- Ba9Nb2(N3)N9 (P-1): DFT-HSE06 calculated direct gap E_g^dir 2.23 eV, calculated band-gap energy (incl. SOC) 2.19 eV
- Ca2SeI2 (R-3m): DFT-HSE06 calculated direct gap E_g^dir 4.56 eV, calculated band-gap energy (incl. SOC) 3.47 eV, calculated direct gap E_g,dir with spin-orbit coupling included 4.26 eV
- Ca2BiIrO6 (P21/c): DFT-HSE06 calculated direct gap E_g^dir 0.70 eV
- Y3Os2O10 (P-1): DFT-HSE06 calculated direct gap E_g^dir 0.19 eV
- ZrGeF6 (Cmme): r²SCAN+rVV10 calculated direct gap E_g^dir 4.85 eV
- Cs2NiP2 (Cmcm): DFT-HSE06 calculated direct gap E_g^dir 1.94 eV, calculated band-gap energy (incl. SOC) 1.59 eV
- C15H13NO2 (P-1): r²SCAN+rVV10 calculated direct gap E_g^dir 1.65 eV
- Sr2CoMoO6 (P2_1/c): DFT-HSE06 calculated direct gap E_g^dir 2.62 eV
- Li2MgPuO4 (I-4m2): DFT-HSE06 calculated direct gap E_g^dir 3.73 eV
- Mg(HSO4)2 (P2_1/c): DFT-HSE06 calculated direct gap E_g^dir 7.96 eV, calculated band-gap energy (incl. SOC) 7.96 eV
- Rb3Ac2PuSe6 (C2/m): DFT-HSE06 calculated direct gap E_g^dir 2.94 eV
- PuBr2Cl2 (Cmmm): DFT-HSE06 calculated direct gap E_g^dir 2.34 eV
- C6H6N10O10 (P21/c): r²SCAN+rVV10 calculated direct gap E_g^dir 1.96 eV
- KAgCu2Te2 (C2/m): r²SCAN+rVV10 calculated direct gap E_g^dir 0.57 eV, calculated band-gap energy (incl. SOC) 0.50 eV
- AcCrMoO6 (P312): r²SCAN+U calculated direct gap E_g^dir 1.75 eV, calculated band-gap energy (incl. SOC) 1.46 eV
- C24H22N4O6 (P-1): DFT-HSE06 calculated direct gap E_g^dir 2.73 eV, calculated band-gap energy (incl. SOC) 2.66 eV
- Cs4CaZn3F12 (R-3m): DFT-r2SCAN calculated direct gap E_g^dir 6.08 eV
- Ba3Rh2MoO9 (P6_3/mmc): DFT-HSE06 calculated direct gap E_g^dir 2.41 eV, calculated band-gap energy (incl. SOC) 2.36 eV
- Cs2CrIF6 (I4/mmm): DFT-HSE06 calculated direct gap E_g^dir 3.07 eV, calculated band-gap energy (incl. SOC) 3.05 eV
- Na2BiNpO6 (P2_1/c): DFT-HSE06 calculated direct gap E_g^dir 1.84 eV, calculated band-gap energy (incl. SOC) 1.38 eV, calculated direct gap E_g,dir with spin-orbit coupling included 1.38 eV
- Cs2OsCl4F2 (I4/mmm): DFT-HSE06 calculated direct gap E_g^dir 2.13 eV
- Ag2Mn3V3O12 (C2/c): DFT-HSE06 calculated direct gap E_g^dir 1.22 eV
- Ca2Ti2SnO8 (C2/m): DFT-HSE06 calculated direct gap E_g^dir 4.83 eV, calculated band-gap energy (incl. SOC) 4.68 eV, calculated direct gap E_g,dir with spin-orbit coupling included 4.82 eV
- Mg2ZnMoO6 (R3): DFT-HSE06 calculated direct gap E_g^dir 3.78 eV, calculated band-gap energy (incl. SOC) 3.74 eV